Calculated properties

According to PBEsol, perovskite-type SrTiO3 ((111) film at +0.5% biaxial strain, space group Cc, pseudocubic axes a ≤ b ≤ c) (remark: the same calculation in r2SCAN+rVV10 missed its lab check; functionals disagree on how polar it is; the cell is polar, so this may be a frozen ferroelectric's response; its symmetry isn't settled; r2SCAN+rVV10 missed a lab check of how strain shifts anatase's soft mode; omits the quantum motion that keeps real SrTiO3 non-polar) has a soft-mode wavenumber along a of 106 cm⁻¹, a soft TO mode frequency for E ∥ b of 25 cm⁻¹, a soft TO mode frequency for E ∥ c of 25 cm⁻¹, a soft-mode fraction of the ionic dielectric constant along a of 0.18, a soft-mode share of the b-axis lattice permittivity of 0.43 and a fractional soft-mode contribution to ε_ion along c of 0.43. At the transition-state theory on r²SCAN+rVV10 (no better than guessing on published processes) level, the initial uptake of RuO4 after the inhibitor diethyl sulfide (100 Pa; a full layer wherever it stays) on clean Cu(111) vs. methylated amorphous SiO2 as a proxy for SiOCH, with Si-CH3 and OH densities of 2.8 and 1.4 nm⁻² (under 10 Pa of precursor) (remark: this method missed its lab check on sticking probabilities; first steps on ideal surfaces, not a film's selectivity; one patch of a glass that a learned potential made; the slab may have a lower form; this approach missed its lab check on selectivity; uptake on Cu(111) is rough; uptake on SiOCH may be too low) shows a log10[uptake rate on Cu(111) / uptake rate on SiOCH] at 150 °C of 13.2, a log10[uptake rate on Cu(111) / uptake rate on SiOCH] at 250 °C of 11.5 and a log10[uptake rate on Cu(111) / uptake rate on SiOCH] at 350 °C of 10.2.